When PtTe (space group P63mc) is calculated with phonons alone in PBEsol, at 300 K, with spin-orbit coupling, the phonon-limited resistivity at 300 K, with spin-orbit coupling is 28.99 μΩ cm and the mean free path of electrons at 300 K, with spin-orbit coupling is 5.5 nm.

When SiP (space group C2/m) is calculated with r2SCAN meta-GGA, the density is 2.39 g/cm³, the energy above competing phases is 54 meV/atom and the cohesive energy is 4.16 eV/atom. In the lab, SiP (Cmc21) shows a density of 2.4 g/cm³ (powder).

When Co2NiCaO6 (space group P-31m) is calculated with r2SCAN+rVV10, the magnetic moment is 0.0 μB per atom.

When CuHg2GaS4 (space group I-4) is calculated with r2SCAN meta-GGA, the formation energy is -0.5 eV per atom.